Simulation summary

1. BaGeF6 in No. 166: r²SCAN net moment 0.00 μB/atom
2. CsHgScSe3 in No. 63, gap: HSE06, wavelength: 589, thickness: 500: r²SCAN computed Kane energy of the transition across the least direct gap 0.11 eV
3. CsSb(SO4)2 (10-12) surface in No. 147: r2SCAN+rVV10 surface energy 0.29 J/m2
4. Ca2HfZrN4 in I-4m2: HSE06 computed band gap 1.00 eV
5. NbO-type WN (310) surface: r²SCAN surface energy 2.58 J/m2
6. Rb2Ce2S5 in Cmce: r2SCAN+rVV10 shear modulus 21 GPa, Young's modulus 54 GPa
7. Nd2(XeF2)5(AsF6)6 in No. 12: r2SCAN+rVV10 bulk modulus 17 GPa
8. Tl2MgNiGaAl9F36 in No. 2: r²SCAN bulk modulus 55 GPa
9. Cu3AsS3 (0001) surface in No. 161: r2SCAN+rVV10 surface energy 0.60 J/m2
10. PtSnO4 in No. 31: r²SCAN energy of formation -1.23 eV/atom
11. ZrCoBi in F-43m: derived from AMSET without the carriers' screening of phonons (r2SCAN's bands fitted to HSE06's, with spin-orbit coupling), and from the phonons' Boltzmann equation (r2SCAN) peak figure of merit with holes at 900 K for the lattice scaled from 300 K 0.61
12. CsMoOBr2F3 in C2/m: rev-vdW-DF2 energy of formation -2.04 eV/atom
13. ScInTeSe in No. 160: r²SCAN energy of formation -1.16 eV/atom
14. Cs2SrGeO4 in No. 11: r²SCAN energy of formation -2.21 eV/atom
15. CaMg2Sb2 in Fdd2: r2SCAN+rVV10 energy of formation -0.72 eV/atom
16. body-centered tetragonal ZnO: r²SCAN electronic permittivity by r2SCAN 4.21; vs expt.: ZnO (P63mc): electronic permittivity = 3.72
17. Dy12Pb4B3C in No. 229: r²SCAN (remark: 4f moments left out) net moment 0.00 μB/atom
18. YMg3Rh in No. 11: linear response in r2SCAN electron-phonon coupling λ 0.26
19. Rb2O2 (011) surface in No. 71: r²SCAN ionization energy 1.75 eV
20. copper metaborate CuB2O4: r2SCAN+U lowest optical vibration 109 cm⁻¹
21. Zn2Sn2As3P (31-1) surface in No. 5: r2SCAN+rVV10 (remark: may be polar) surface energy 0.93 J/m2
22. ScMnCo4Al2 in No. 141: r²SCAN volume 12.4 Å³/atom
23. gamma-Bi2MoO6: r²SCAN net moment 0.00 μB/atom
24. Hg2AsO3 in No. 162: r²SCAN computed Kane energy of the transition across the least direct gap 0.01 eV